DFT results

Hf2AsP (P63/mmc), neutral As-on-P antisite, 32-atom cell; DFT-r2SCAN; DOS within ~0.4 eV of E_F: 0.247 states/eV per atom
VF3 (Pm-3m), neutral Cu interstitial, 32-atom cell; r²SCAN-L; DOS within ~0.4 eV of E_F: 0.602 states/eV per atom; spin polarization near the Fermi level: 99.05 %; net spin magnetic moment per cell: 17 μB; maximum local spin moment: 1.975 μB
HfRu2In (P4/mmm), neutral Hf vacancy, 32-atom cell; AM05; DOS within ~0.4 eV of E_F: 0.896 states/eV per atom
monoclinic NbPtS3Te (Pm, monoclinic); BEEF-vdW; DOS within ~0.4 eV of E_F: 0.445 states/eV per atom
Ti2WC2 (R3m); HISS; DOS within ~0.4 eV of E_F: 0.180 states/eV per atom
Au4Cu (C2/m), neutral H interstitial, 30-atom cell; AM05; DOS within ~0.4 eV of E_F: 0.284 states/eV per atom
rhombohedral Ni3Cu3Al2 (R3m, rhombohedral); AM05; DOS within ~0.4 eV of E_F: 0.537 states/eV per atom
trigonal CoSi4 (P3121, trigonal), Vac_{Co}⁰, 30-atom cell; DFT-PBEsol (remark: doubtful: the average over energy may be far from the value at the Fermi level itself, and can even change the other way); DOS within ~0.4 eV of E_F: 0.290 states/eV per atom
TaW3Mo4 (Pmmm), Re substituting for Mo (next to 8 W), 1 in 16; SG4; DOS within ~0.4 eV of E_F: 0.479 states/eV per atom
monoclinic Ga6N3P2As (Pm, monoclinic); OFR2; DOS within ~0.4 eV of E_F: 0.033 states/eV per atom
rutile-type RuO2, N_{O}, 25% N; DFT-PBEsol; DOS within ~0.4 eV of E_F: 0.814 states/eV per atom
Ca2Nb3O8 (C2/m), Sb substituting for Nb (site 2 of 2), 1 in 6; DFT-PBEsol; DOS within ~0.4 eV of E_F: 0.257 states/eV per atom
trigonal ScCoZn (P31m, trigonal); DFT-r2SCAN; DOS within ~0.4 eV of E_F: 0.734 states/eV per atom
monoclinic TiSn3SAsSe6 (Pm, monoclinic), middle pair; HSE06+D3(BJ); DOS within ~0.4 eV of E_F: 0.181 states/eV per atom
A15 V3Au, Y_{Au}, 1 in 8; vdW-DF-C09; DOS within ~0.4 eV of E_F: 1.377 states/eV per atom
Mg2YIn3 (C2/m), Zn substituting for In (next to 4 In, 4 Mg and 4 Y), 1 in 18; DFT-HSE06; DOS within ~0.4 eV of E_F: 0.340 states/eV per atom